Calculated properties

Calculations on NbMo₂(001) in I4/mmm, #139 (thickness t = 19.1 Å) with DFT (PBEsol) yield a density of states within about 0.2 eV of the Fermi level of 1.026 states/eV per atom. Calculations on VTeSe₄ in C2/m, #12 with PBEsol+DMFT yield a largest lasting moment of a d shell in the paramagnet of 1.455 μB, a largest instantaneous moment of a d shell of 2.193 μB and a mass enhancement of the quasiparticles of 2.598. Calculations on PdZrSb₂(100) in P4/nmm, #129 (thickness t = 8.5 Å) with HSE12s+SOC yield a work function of 4.49 eV. With DFT (PBEsol), we obtain for Pt₇Cu in Fm-3m, #225 a density of states within about 0.4 eV of the Fermi level of 1.166 states/eV per atom. With DFT (PBEsol), we obtain for HgZnTe₂ in I-42d, #122 a formation energy of -0.27 eV/atom. With DFT-LDA, we obtain for Rb substituting for Sr in Ba2SrTeO6 in R-3 (1 in 4) a net spin moment of the cell of 0.998 μB and a largest spin moment on one atom of 0.067 μB. Calculations on a Ge-for-Al substitution (site 2 of 4) in InGa₃Al₄P₈ in R3m, #160 (substitution level 1/12) with HSE06 hybrid DFT yield a calculated gap between filled and empty levels of 0.000 eV. With r2SCAN meta-GGA, we obtain for Ba₄SrZn₅ in P4/mmm, #123 a volume of 32.9 Å³/atom. Calculations on the (100) surface of Al3AsSb2 in I-4m2 (10.6 Å film) with DFT (PBEsol) yield a surface energy of 0.66 J/m2. Calculations on Si substituting for C in a sheet of Nb2CSe2 (1 in 9) with DFT (PBEsol) yield a density of states within about 0.4 eV of the Fermi level of 0.225 states/eV per atom. With r2SCAN+D3(BJ)-ATM, we obtain for Y8Nb4Ir16GaSi11 in Imm2 a density of states within about 0.4 eV of the Fermi level of 0.544 states/eV per atom. Calculations on Ca3Ni8In in R3m with HSE06 hybrid DFT yield a density of states within about 0.4 eV of the Fermi level of 0.478 states/eV per atom. With PET-OMat-S (machine-learned potential), we obtain for the (100) surface of YRh2GaSi in P4/nmm (4.1 Å film) a surface energy of 1.38 J/m2. With r2SCAN meta-GGA, we obtain for a film with its surfaces parallel to the (100) planes of Ti₂PtNi₂ (thickness: approx. 10 Å, indexing: ordered cell, substitution: Pd for outermost Ni) a work function of 3.95 eV. With r2SCAN meta-GGA, we obtain for Tl2HgSnTe4 in I-42m a bulk modulus of 23 GPa. Calculations on Cu2HgSiS4 in Pmn21 with DFT (PBEsol) yield a volume of 18.7 Å³/atom. With DFT-LDA, we obtain for a Si-for-Mo substitution in MoAs₂ in C2/m, #12 (substitution level 1/12) (remark: doubtful: it includes the strain energy of another functional's geometry) a substitution energy of 2.90 eV. Calculations on Ba₂PtAl in R3m, #160 with r2SCAN meta-GGA yield a lattice constant a of 4.446 Å, a lattice constant c of 27.14 Å, a density of 5.326 g/cm³, a mean distance to the nearest neighbour of 2.992 Å and a shortest distance between two atoms of 2.567 Å. Calculations on Zn₃Al₃As₂PS₃ in Cm, #8 with HSE06 hybrid DFT yield a calculated band gap of 2.53 eV. With HSE06 hybrid DFT, we obtain for CdHg2Zn2S5 in R3m a formation energy of -0.61 eV/atom. With HSE06+D3, we obtain for NbV3O10 in Pm a calculated band gap of 3.08 eV. With HSE06 hybrid DFT, we obtain for a neutral vacant Y site (site 2 of 2) in MgY₃Pd₂CuAl₂ in Amm2, #38 (36-atom cell, chemical potentials of the pure elements) (remark: doubtful: it includes the strain energy of another functional's geometry) a formation energy of 3.19 eV. Calculations on the (100) surface of WRhPtNi in I-4m2 (5.7 Å film) with DFT (PBEsol) yield a density of states within about 0.2 eV of the Fermi level of 1.195 states/eV per atom. With SevenNet-0 (machine-learned potential), we obtain for MgZn₄Se₄Te in Imm2, #44 a volume of 25.4 Å³/atom. With HSE06 hybrid DFT, we obtain for Ta₃V₃Rh₂ in R32, #155 a density of states within about 0.2 eV of the Fermi level of 0.379 states/eV per atom. With HISS, we obtain for ZnSiO₃(010) in Pnc2, #30 (thickness t = 10.8 Å) a calculated smallest direct gap of 5.737 eV. With HSE06 hybrid DFT, we obtain for CoCu₈(001) in I4/mmm, #139 (thickness t = 5.3 Å) a work function of 4.44 eV. Calculations on Fe₅B₂Ge in I4/mcm, #140 with PBEsol+DMFT yield a largest lasting moment of a d shell in the paramagnet of 1.338 μB, a largest instantaneous moment of a d shell of 2.111 μB and a mass enhancement of the quasiparticles of 2.899. With vdW-DF-cx, we obtain for neutral interstitial Li in K₆O₂ClBr in Cmmm, #65 (30-atom cell, chemical potentials of the pure elements) a formation energy of 0.70 eV. Calculations on Dy₂O₂S(11-20) in P-3m1, #164 (thickness t = 3.8 Å) with DFT (PBEsol) yield a work function of 3.82 eV. With HSE06 hybrid DFT, we obtain for Mg₄Pt₃(0001) in R-3m, #166 (thickness t = 14.1 Å) (remark: doubtful: it includes the strain energy of another functional's geometry) a surface energy of 0.93 J/m2. With BLYP, we obtain for a Fe-for-Ni substitution in Ir₂CoNiAl₄ in P4/mmm, #123 (substitution level 1/4) (remark: doubtful: it includes the strain energy of another functional's geometry) a substitution energy of 0.41 eV.